DFT results

When an N atom (bonded to 1 H at 1.02 Å and 2 Si at 1.72 to 1.75 Å; 2.5 Å from the defect's centre; 2.6 Å into the amorphous Si3N4 from the interface at the Ga face (0001) of GaN) at an N dangling bond (backed by two Si and one Ga) (charge 0; spin moment 1 μB; 1.1 Å into the amorphous Si3N4 from the interface at the Ga face (0001) of GaN) in a stack of GaN capped with Si3N4 on its polar surfaces is calculated with HSE06 ΔSCF (remark: atoms' shifts narrowly missed their lab check; one small model of the interface; the mean of any spin-split line), the N 1s core-level shift relative to the same atom in the defect-free structure is -0.15 eV.
We ran r2SCAN+rVV10//rev-vdW-DF2 on the reaction Al(N(CH3)2)2(Me-amd)* → Al(N(CH3)2)2* + Me-amd* on Al/Cu-terminated θ-CuAl2(101) (Me-amd: N,N'-dimethylacetamidinate) (remark: this method puts whole depositions too far uphill) and found that its ΔE_rxn (species adsorbed separately) is 0.14 eV.